First-principles data

We ran PET-OMat-S (machine-learned potential) on Te at the Se position (site 4 of 4) in ordered Sn<sub>0.25</sub>Ge<sub>0.75</sub>Se<sub>2</sub> (space group #5) (1 in 24) and found that its substitution energy is 0.4 eV.
When C at the N position (next to 1 Al, 3 Sc and 2 Y) in yttrium scandium aluminum nitride (YSc<sub>4</sub>AlN<sub>6</sub>) (space group #8) (1 in 12) is calculated with PBEsol, the substitution energy is 4.2 eV.
When Pd at the Co position in B2 CoGa (space group #221) (1 in 16) is calculated with r2SCAN (remark: doubtful: the cells may be in different spin or electronic states, so their differences needn't come from the stated change), the substitution energy is -0.9 eV.
We ran PET-MAD-S 1.6 (machine-learned potential) on Ge substituting for Sn in Ca3ZnAl3Sn2 (space group P31m) (1 in 12) and found that its substitution energy is -0.2 eV.
When Li at the Cu position in intermetallic Au<sub>3</sub>Cu<sub>2</sub> (space group #139) (1 in 10) is calculated with r2SCAN, the substitution energy is -1.1 eV.
When Sn at the Al position (next to 6 Ni) in intermetallic Pt<sub>2</sub>Ni<sub>2</sub>Cu<sub>2</sub>Al<sub>9</sub> (space group #164) (1 in 27) is calculated with optB88-vdW (remark: doubtful: it includes the strain energy of another functional's geometry), the substitution energy is 1.6 eV.
We ran SevenNet-l3i5 (machine-learned potential) on In at the Zn position (site 1 of 3) in calcium palladium zinc silicide (Ca<sub>2</sub>PdZn<sub>4</sub>Si<sub>3</sub>) (space group #115) (1 in 12) and found that its substitution energy is 0.6 eV.
When Sn at the Si position (6-fold site) in nickel silicide (Ni<sub>3</sub>Si<sub>4</sub>) (space group #166) (1 in 16) is calculated with HSE06, the substitution energy is 0.3 eV.
When P substituting for C (site 6 of 6) in GeSi3C3Sn (space group P1) (1 in 12) is calculated with PBEsol, the substitution energy is -0.1 eV.
We ran HSE06 on Si substituting for Al in AgAl4 (space group C2/m) (1 in 24) (remark: doubtful: it includes the strain energy of another functional's geometry) and found that its substitution energy is 0.7 eV.
We ran PET-OMat-S+D3(BJ) (machine-learned potential) on Sc at the Hf position (site 2 of 2) in ordered Sr<sub>0.75</sub>Ca<sub>0.25</sub>HfO<sub>3</sub> (space group #6) (1 in 8) and found that its substitution energy is 1.9 eV.
When Cd at the Ag position in intermetallic Au<sub>3</sub>AgSn<sub>3</sub> (space group #148) (1 in 4) is calculated with PBEsol, the substitution energy is -0.1 eV.
When Te at the Br position in francium manganese bromide (FrMnBr<sub>3</sub>) (space group #194) (1 in 18) is calculated with r2SCAN (remark: not the ground state), the substitution energy is 2.6 eV.
When As at the Te position (next to 2 Cd and 2 Hg) in ordered Cd<sub>0.625</sub>Hg<sub>0.375</sub>Se<sub>0.75</sub>Te<sub>0.25</sub> (space group #1) (1 in 4) is calculated with LDA (remark: doubtful: it includes the strain energy of another functional's geometry), the substitution energy is 1.1 eV.
We ran PET-MAD-S 1.6 (machine-learned potential) on W substituting for Hf (site 3 of 4) in Hf4TaNb3N8 (space group Pm) (1 in 8) and found that its substitution energy is 3.5 eV.
We ran PET-MAD-S 1.6 (machine-learned potential) on Cu at the Rh position (next to 6 Lu and 3 Sn) in intermetallic LuRhSn (space group #157) (1 in 9) and found that its substitution energy is 1.1 eV.
When Au at the Rh position in intermetallic Mg<sub>2</sub>RhSn (space group #194) (1 in 8) is calculated with r2SCAN, the substitution energy is 0.3 eV.
We ran r2SCAN-L on Au at the Pd position (next to 7 Al, 1 Hf and 6 Pd) in intermetallic HfPd<sub>3</sub>Al<sub>2</sub> (space group #164) (1 in 18) (remark: doubtful: it includes the strain energy of another functional's geometry) and found that its substitution energy is 1.0 eV.
We ran LDA on P substituting for Te in Ag2In2Se3Te (space group C2) (1 in 4) (remark: doubtful: it includes the strain energy of another functional's geometry) and found that its substitution energy is 1.0 eV.
When Cu at the Ni position (next to 1 Pd and 6 Te) in cobalt palladium nickel telluride (CoPdNi<sub>2</sub>Te<sub>6</sub>) (space group #146) (1 in 6) is calculated with vdW-DF2 (remark: doubtful: it includes the strain energy of another functional's geometry), the substitution energy is 0.0 eV.
We ran PBEsol on Zn at the Cu position in intermetallic CoCuIn<sub>2</sub> (space group #123) (1 in 8) and found that its substitution energy is 0.4 eV.
When Au at the Pt position (site 2 of 2) in intermetallic NbPt<sub>3</sub> (space group #59) (1 in 24) is calculated with r2SCAN, the substitution energy is 0.8 eV.
We ran PBEsol on Al substituting for Fe (8-fold site) in Fe5Ge3 (space group P63/mcm) (1 in 20) and found that its substitution energy is 0.7 eV.
We ran PET-OMat-S (machine-learned potential) on N at the S position in lautite (AsCuS) (1 in 8) and found that its substitution energy is 1.8 eV.